Computed values

We ran r2SCAN meta-GGA on cubic Fr₂NaHgF₆ in Fm3̄m, No. 225 and found that its imaginary dielectric function ε2 (interband only) at 3 eV is 0.75 and its imaginary dielectric function ε2 (interband only) at 5 eV is 0.01.